{"formula": "AuKCsAs", "sg": "Ama2", "case": "same cell size and shape as RbKAuAs", "xc": "HSEsol+SOC", "lowest zone-centre optic mode frequency (negative when imaginary) [cm⁻¹]": 46.95}
{"formula": "NiSrH6", "sg": "R-3m", "xc": "GGA-PBEsol", "lowest zone-centre optic mode frequency (negative when imaginary) [cm⁻¹]": 110.9, "ε∞ (isotropic average)": 5.772, "long-wavelength refractive index n∞ averaged over polarisation directions": 2.403, "Δn (ne − no)": 0.135}
{"formula": "PdGaSn", "sg": "F-43m", "case": "on the lattice of PdAlSn", "xc": "r²SCAN", "lowest zone-centre optic mode frequency (negative when imaginary) [cm⁻¹]": 135.9}
{"formula": "NbTe2Cl2", "sg": "C2/m", "xc": "r2SCAN+D3(BJ)", "lowest zone-centre optic mode frequency (negative when imaginary) [cm⁻¹]": 62.10}
{"formula": "Ag4SiGeSe6", "sg": "Cm", "case": "on the lattice of Ag4SiGeS6", "xc": "r²SCAN", "lowest zone-centre optic mode frequency (negative when imaginary) [cm⁻¹]": -28.50}
{"formula": "MgCd3Te4", "sg": "R3m", "xc": "r2SCAN+D3(BJ)", "lowest zone-centre optic mode frequency (negative when imaginary) [cm⁻¹]": 23.66, "ε∞ (isotropic average)": 6.737, "long-wavelength refractive index n∞ averaged over polarisation directions": 2.596}
{"formula": "La3RhAl3Sn2", "sg": "P-62m", "xc": "GGA-PBEsol", "lowest zone-centre optic mode frequency (negative when imaginary) [cm⁻¹]": 81.63, "e-ph resistivity at 300 K (I ∥ ab) [μΩ·cm]": 52.89, "c-axis ρe-ph at 300 K [μΩ·cm]": 42.12, "electron-phonon coupling constant λ": 0.257, "mean free path of electrons at 300 K [nm]": 6.967}
{"formula": "rubidium tellurite (Rb2TeO3)", "sg": "P321", "case": "(0001)-plane biaxial strain: +1.5%, cell clamped out of plane", "xc": "r²SCAN", "lowest zone-centre optic mode frequency (negative when imaginary) [cm⁻¹]": 57.64}
{"formula": "1T-vanadium diselenide", "sg": "P-3m1", "case": "sheared by +4.5% between the [1-100] and [11-20] axes", "xc": "rVV10", "lowest zone-centre optic mode frequency (negative when imaginary) [cm⁻¹]": 132.8}
{"formula": "Nb2H", "sg": "C222", "xc": "SOGGA", "lowest zone-centre optic mode frequency (negative when imaginary) [cm⁻¹]": 159.9}
{"formula": "AuCaSrSb", "sg": "F-43m", "case": "+1.5% [100] uniaxial strain", "xc": "GGA-PBEsol", "lowest zone-centre optic mode frequency (negative when imaginary) [cm⁻¹]": 38.52}
{"formula": "Tl2SnZn2Te4", "sg": "C2/m", "case": "on the lattice of Cs2SnZn2Te4", "xc": "GGA-PBEsol", "lowest zone-centre optic mode frequency (negative when imaginary) [cm⁻¹]": 12.12}
{"formula": "Zn3Cd2S2Se3", "sg": "R3m", "case": "ε_biax = -2% in the (11-20) plane", "xc": "GGA-PBEsol", "lowest zone-centre optic mode frequency (negative when imaginary) [cm⁻¹]": 27.20}
{"formula": "TaP", "sg": "I41md", "case": "+1.6% biaxial strain in the (001) plane", "xc": "MACE-MPA-0 (machine-learned potential)", "lowest zone-centre optic mode frequency (negative when imaginary) [cm⁻¹]": 92.97}
{"formula": "Al3Cu2Y", "sg": "P6/mmm", "xc": "HSE", "lowest zone-centre optic mode frequency (negative when imaginary) [cm⁻¹]": 124.9}
{"formula": "HfZrTi2S8", "sg": "P3m1", "case": "-3% uniaxial strain along [11-20], other dimensions held", "xc": "MACE-MPA-0+D3(BJ) (machine-learned potential)", "lowest zone-centre optic mode frequency (negative when imaginary) [cm⁻¹]": 15.07}
{"formula": "ZrMn2As2", "sg": "I4/mmm", "xc": "GGA-PBEsol", "lowest zone-centre optic mode frequency (negative when imaginary) [cm⁻¹]": 114.0}
{"formula": "Ti2HfO", "sg": "Cmmm", "xc": "GGA-PBEsol", "lowest zone-centre optic mode frequency (negative when imaginary) [cm⁻¹]": 155.9, "electron-phonon coupling constant λ": 0.268, "mean free path of electrons at 300 K [nm]": 7.271}
{"formula": "PtAlGe", "sg": "F-43m", "case": "on the lattice of PtAlSn", "xc": "GGA-PBEsol", "lowest zone-centre optic mode frequency (negative when imaginary) [cm⁻¹]": 125.3}
{"formula": "K2NiF4-type dicalcium silicate", "xc": "HSE", "lowest zone-centre optic mode frequency (negative when imaginary) [cm⁻¹]": 197.9}
{"formula": "Ga4N2PAs", "sg": "I-42m", "xc": "r²SCAN", "lowest zone-centre optic mode frequency (negative when imaginary) [cm⁻¹]": 119.2}
{"formula": "Cu2CdSnS2Te2", "sg": "Fmm2", "case": "at 2 GPa", "xc": "LDA", "lowest zone-centre optic mode frequency (negative when imaginary) [cm⁻¹]": 39.36}
{"formula": "AuCu2In", "sg": "P4/mmm", "xc": "GGA-PBEsol", "lowest zone-centre optic mode frequency (negative when imaginary) [cm⁻¹]": 72.17}
{"formula": "BeGaAlTe4", "sg": "I-4", "case": "+1.6% biaxial strain in the (001) plane", "xc": "PET-MAD-S 1.6+D3(BJ) (machine-learned potential)", "lowest zone-centre optic mode frequency (negative when imaginary) [cm⁻¹]": 73.99}
{"formula": "CuInAl3GaO8", "sg": "R3m", "case": "-0.5% biaxial strain in the (0001) plane", "xc": "GGA-PBEsol", "lowest zone-centre optic mode frequency (negative when imaginary) [cm⁻¹]": 83.56}
{"formula": "strontium orthosilicate (Sr2SiO4)", "sg": "I4/mmm", "xc": "rigid-ion Morse (force field)", "lowest zone-centre optic mode frequency (negative when imaginary) [cm⁻¹]": 130.2}
{"formula": "Pb3Cu2Se2Te3", "sg": "R3m", "xc": "r²SCAN", "lowest zone-centre optic mode frequency (negative when imaginary) [cm⁻¹]": -57.33}
{"formula": "RaLi4Sb2", "sg": "R-3m", "case": "ε_biax = -0.5% in the (0001) plane", "xc": "GGA-PBEsol", "lowest zone-centre optic mode frequency (negative when imaginary) [cm⁻¹]": 59.51}
{"formula": "CoTaSi", "sg": "F-43m", "xc": "PET-OMat-S (machine-learned potential)", "lowest zone-centre optic mode frequency (negative when imaginary) [cm⁻¹]": 254.3, "mean κ_lat (T = 300 K) [W/mK]": 24.31, "average lattice thermal conductivity of the isotopically pure crystal at 300 K [W/mK]": 24.38}
{"formula": "ZrNiAl-type SnPdLa", "case": "+4.5% [11-20] uniaxial strain", "xc": "r²SCAN", "lowest zone-centre optic mode frequency (negative when imaginary) [cm⁻¹]": 62.07}
{"formula": "Zn2Ba2Sb2O", "sg": "P6_3/mmc", "xc": "GGA-PBEsol", "lowest zone-centre optic mode frequency (negative when imaginary) [cm⁻¹]": 36.83}
{"formula": "HfSc2N2", "sg": "R-3m", "xc": "r2SCAN+D3(BJ)", "lowest zone-centre optic mode frequency (negative when imaginary) [cm⁻¹]": 159.4}